Calculated properties

Task: estimate the r2SCAN result for Mg1 O2 Zn1 in P3m1 (remark: doubtful: it includes the strain energy of another functional's geometry).
Answer: energy difference ΔE relative to Cmmm (form 1) -30.01 meV/atom